Compound; Space group; System; Theory; Remark; Result
Rh9CrV2; P4/mmm; at the lattice parameters of V2CrCo9; PBEsol; -; "electronic DOS in a window of about ±0.4 eV centered on the Fermi energy 0.650 states/eV per atom; spin polarization near the Fermi level 10.44 %; G_Hill 362.5 GPa; Young's modulus (Voigt–Reuss–Hill average) 945.6 GPa; C11 1125 GPa; C12 645.7 GPa"
CoFe3Nb2; P63/mmc; under an applied pressure of 12 GPa; PBEsol+SOC; -; "electronic DOS in a window of about ±0.4 eV centered on the Fermi energy 1.269 states/eV per atom; largest local spin magnetic moment μ_spin 0.780 μ_B; largest single-atom μ_orb (magnitude) 0.018 μ_B"
PdNi4Cu4In3; P3m1; at 3 GPa; r2SCAN; -; electronic DOS in a window of about ±0.4 eV centered on the Fermi energy 0.489 states/eV per atom
Ir2Rh4Al3Sn3; Pmmm; -; AM05; -; electronic DOS in a window of about ±0.4 eV centered on the Fermi energy 0.409 states/eV per atom
Ni9Fe2Co; P4/mmm; -; PBEsol; -; "electronic DOS in a window of about ±0.4 eV centered on the Fermi energy 1.093 states/eV per atom; spin polarization near the Fermi level -66.34 %; largest local spin magnetic moment μ_spin 2.780 μ_B"
Sc6Ru3Au2; Immm; -; PBEsol; -; electronic DOS in a window of about ±0.4 eV centered on the Fermi energy 0.513 states/eV per atom
TiCr2AlC2; P63/mmc; -; AM05; -; "electronic DOS in a window of about ±0.4 eV centered on the Fermi energy 0.719 states/eV per atom; spin polarization near the Fermi level 21.20 %; largest local spin magnetic moment μ_spin 0.967 μ_B"
Nb2FeBa3O9; P-3m1; -; r2SCAN; doubtful; electronic DOS in a window of about ±0.4 eV centered on the Fermi energy 0.131 states/eV per atom